DFT results

Crystal	Case	Functional	Remark	Result
diamond cubic Si	Ta diffusing interstitially, path: the lowest for long-range travel, charge 0	r²SCAN	a change of spin could lower the barrier; this method missed its lab check	migration volume ΔV$_m$ = ∂E$_m$/∂P 14.2 Å^3; strain derivative of the migration barrier for biaxial strain in the (001) plane (tensile positive), minimum over orientations -140 meV/%; strain derivative of the migration barrier for biaxial strain in the (001) plane (tensile positive), maximum over orientations -91 meV/%; smallest signed change in migration barrier per unit tensile strain over all orientations, uniaxial stress along [110] -94 meV/%; highest change in migration barrier per unit tensile strain over all orientations, uniaxial stress along [110] -6 meV/%
In-site Na in free-standing InSe single layer	-	r2SCAN+rVV10	the same atoms are lower as another defect; a lower bound, as the guest's own compounds aren't counted; not checked against measurements	neutral defect formation energy (In-rich, Na from bcc Na) 0.96 eV; neutral defect formation energy (Se-rich, Na from bcc Na) -0.24 eV
aqueous [Sb(C2H6O7P2)(OH)(H2O)]	seesaw, singlet, ligand bound by 2 phosphoryl O, protonated at alcohol O and phosphoryl O ×2; ligand, in any protonation state: 1-hydroxyethane-1,1-diphosphonate	B3LYP-D4/C-PCM with no outer waters	-	highest harmonic vibrational frequency 3802 cm^-1
a shorted capacitor of tetragonal (P4mm) PbTiO3 (001) between Ir(001) electrodes	17 cation planes thick, ending in TiO2, fcc Ir strained to fit the film, abrupt single-domain model	r2SCAN+rVV10	not checked against measurements	mid-film strain along the film normal, referenced to bulk with identical in-plane lattice constants -1.7 %; mean out-of-plane polar shift between the cation and anion sublattices in the bulk 0.41 Å